First-principles data

| Crystal | Symmetry | System | Functional | Remark | Result |
|---|---|---|---|---|---|
| rhombohedral AlGaPSb (11-20) | #160 | 8.2 Å film | PBE0@PBE | - | electron affinity χ 3.58 eV |
| monoclinic N₃Sc₂Y | #12 | neutral scandium vacancy (V(Sc)) (site 1 of 2), 24-atom cell, from the pure elements | DFT (PBE) | doubtful | E_form 9.25 eV |
| monoclinic ordered Mg₀.₆Zn₀.₄O (100) | #12 | 4.4 Å film | DFT (PBE) | - | mean nearest-neighbour distance 1.909 Å; separation of the film's two opposite outermost atomic planes 3.021 Å; minimum distance between any two atoms 1.881 Å |
| BaSr | Pm-3m | - | DFT (PBEsol) | - | atomic volume 55.0 Å3/atom |